Within PBEsol, a sheet of SnCdSSe is found to have an ionisation energy of 4.3 eV. YGe2SbTe5 [P3m1, #156] (P3m1 ordering, 20% unlike pairs) was studied in rVV10, where its lattice parameter along the a axis equals 4.348 angstrom, its c equals 17.42 angstrom, its ρ equals 5.787 g/cm³ and its mean nearest-neighbor separation equals 3.016 angstrom. InGaN2 [R-3m, #166] was studied in PBEsol, where its cell volume per atom equals 11 Å3/atom. FeTaSe4 [P-6m2] was studied in rev-vdW-DF2, where its calculated electronic band gap equals 0.0 eV. AuAg3 [Pmmn, #59] (under uniaxial strain of +1.2% in the [010] direction) was studied in PET-OMat-S (machine-learned potential), where its E_strain equals 0.749 meV/atom and its applied uniaxial stress (σ > 0 for tension) equals 1.124 GPa. Within PBE, TaMoCo2 [Cmmm, #65] (+3.6% [001]/[100] shear strain) (remark: doubtful: the k-mesh, or the interpolation on it, may be too coarse) is found to have a density of electronic states g(E) within roughly 0.2 eV on either side of the Fermi level of 0.969 states/eV per atom and a mean Fermi velocity ⟨vF⟩ of 3.765 10⁵ m/s. WMo3S6Se2 [Cm, #8] (at 6 GPa) was studied in LDA, where its hole eff. mass (directional harmonic avg.) equals 0.581 m₀. B4N3P [Cm, #8] ((001) biaxial strain, ε = +1.5%) was studied in PBE, where its electron effective mass equals 0.44 m₀. AlGaAsP [Pmm2, #25] ((010) biaxial strain, ε = -1.2%) was studied in r2SCAN, where its calculated min. direct gap equals 1.641 eV. Al2PSb [R3m, #160] (-1.5% (10-10) biaxial strain, out-of-plane dimension fixed) was studied in HSE06, where its calculated min. direct gap equals 1.129 eV. MgCdNF [P3m1, #156] (at 6 GPa) was studied in MACE-MPA-0 (machine-learned potential), where its cell volume per atom equals 15 Å3/atom. A 2D sheet of Hf2ZrTi2S10 (uniaxial strain εyy = +0.5%, y in-plane and ⊥ shortest lattice vector) was studied in PBEsol, where its lattice parameter along the a axis equals 6.086 angstrom, its lattice constant b equals 17.66 angstrom, its mean nearest-neighbor separation equals 2.451 angstrom, its separation of the outermost nuclei along the surface normal equals 2.885 angstrom, its min. S–1NN distance equals 2.428 angstrom and its longest S bond length in the first coordination shell equals 2.543 angstrom.